DFT results

When the As–H complex (As<sub>Te</sub>–H<sub>i</sub>) in CdTe (charge 0, C3v symmetry, local vibrational mode: the 3rd highest of 3, mostly of atoms other than the defect's H, 2-fold degenerate) is calculated with r2SCAN meta-GGA, the share of the mode's kinetic energy (on an As 1.53 Å from the defect's H) is 0.71, the share of the mode's kinetic energy (on a nearby Cd, the highest in share of 3 such) is 0.09, the share of the mode's kinetic energy (on a nearby Cd, the 2nd highest in share of 3 such) is 0.09, the share of the mode's kinetic energy (on a nearby Cd, the 3rd highest in share of 3 such) is 0.09 and the share of the mode's kinetic energy (on the defect's H) is 0.02. When the reaction Hacac → C5H7O2* + H* (by C-H scission; Hacac = acetylacetone (enol)) on bare cobalt(0001) (simulation cell cross-section 0.84 nm²) is calculated with rev-vdW-DF2//r²SCAN+rVV10 (remark: not checked against measurements), the reaction energy (from the separated reactants to the adsorbed products, with the surface annealed) is -1.27 eV. We ran HSE06 ΔSCF on r²SCAN geometries on an interstitial C atom (C<sub>i</sub>) in beta-Ga<sub>2</sub>O<sub>3</sub> [#12] (charge +2, atom: C with 2 O at 1.27 to 1.31 Å and 1 Ga at 1.96 Å, part of the defect) (remark: such values missed their lab check) and found that its core-level C 1s binding-energy shift (relative to interstitial C at charge +4) is -3.44 eV. We ran CCSD(T)//ωB97X-D3(BJ) on the gas-phase dissociative electron attachment e⁻ + MgEtCl → MgEt⁻ + Cl (remark: not checked against measurements) and found that its thermochemical threshold energy at 0 K is 3.96 eV. When m-phase HfO<sub>2</sub> (P21/c), V dopant at 12.5% of cation sites, compensating cation vacancies at 3.12% of cation sites (0 GPa, Hf<sub>27</sub>V<sub>4</sub>O<sub>64</sub> quasirandom supercell, single configuration) is calculated with r2SCAN meta-GGA (remark: not checked against measurements), the mean optical permittivity is 4.82. When H on the As site (H<sub>As</sub>) in c-AsB (charge state -1, 1 unpaired electron, off-center H, free-carrier scattering neglected, defect concentration 1×10²⁰ cm⁻³) is calculated with r²SCAN + T-matrix and Boltzmann transport (remark: this method missed its lab check on dopants that give free carriers; leaves out scattering by the defect's spin or reorientation), the mean phonon-defect scattering rate (1.5 THz) is 1.2 ns⁻¹, the mean phonon-defect scattering rate (2 THz) is 3.9 ns⁻¹, the mean phonon-defect scattering rate (3 THz) is 24 ns⁻¹, the mean phonon-defect scattering rate (4 THz) is 92 ns⁻¹, the mean phonon-defect scattering rate (6 THz) is 88 ns⁻¹ and the mean phonon-defect scattering rate (8 THz) is 85 ns⁻¹. When the etch reaction AlF3(s) + 3 Hacac(g) → Al(acac)3(g) + 3 HF(g) of AlF<sub>3</sub> (bulk) [R-3c] is calculated with ωB97M-V//r²SCAN+rVV10 (remark: only r2SCAN+rVV10 has a lab check's verdict), the overall reaction energy per atom removed is 1.91 eV. We ran scalar-relativistic r²SCAN on the Al + Fe system (two neutral atoms in free space) (zero of energy at infinitely separated atoms, lowest electronic state obtained) (remark: not checked against measurements) and found that its interaction energy (0.15 Å apart) is 11427.5 eV, its interaction energy (0.2 Å apart) is 6529.0 eV, its interaction energy (0.25 Å apart) is 4157.4 eV, its interaction energy (0.3 Å apart) is 2762.0 eV, its interaction energy (0.35 Å apart) is 1859.6 eV and its interaction energy (0.4 Å apart) is 1292.0 eV. When the ionizing electron–InOCl collision yielding an InO cation made of loosely bound fragments, neutral Cl and 2 free electrons in the gas phase is calculated with B2GP-PLYP-D3(BJ)//ωB97X-D3(BJ) (remark: not checked against measurements), the thermochemical threshold energy at 0 K is 12.10 eV. We ran RPBE on Ru_Co at the Σ11 (113)[1-10] symmetric tilt grain boundary in CaF2-type CoSi<sub>2</sub> (A = 0.94 nm² per solute) (remark: not checked against measurements; the fracture surfaces are metastable) and found that its Rice-Wang change in the work of separation per solute atom (negative if embrittling) (solute at its most stable site on either fracture surface) is 0.32 eV. We ran r²SCAN+rVV10//rev-vdW-DF2 on CCC on the mixed aluminum/iridium-terminated IrAl (110) surface (remark: the same calculation in rev-vdW-DF2 missed its lab check) and found that its formation energy (against CH4(g) and H2(g)) is 6.59 eV. We ran r2SCAN meta-GGA on a Zn atom (bonded to 4 O at 1.93 to 2.03 Å) in amorphous In-Ga-Zn-O (In:Ga:Zn = 1:2:1) (quenched structure 4, no defects) (remark: such values missed their lab check; a learned potential made the glass) and found that its quadrupole coupling C_Q of ⁶⁷Zn is 36.6 MHz and its field-gradient asymmetry η is 0.39.